DFT results

compound  system  functional  remark  isotropic hf interaction constant a of ⁶⁹Ga [MHz]  ⁶⁹Ga anisotropic hyperfine parameter b (A∥ = a + 2b) [MHz]
GaN  Cr replacing Ga, charge 0, spin 3/2, about C1 symmetry, nucleus: Ga with 4 N at 1.92 to 1.95 Å, 3.23 Å from the atom with the most spin  r2SCAN on HSE06 geometries  the isotropic part lacks core polarization; in a test radical the isotropic part was over 25% off the all-electron value  32.2  1.35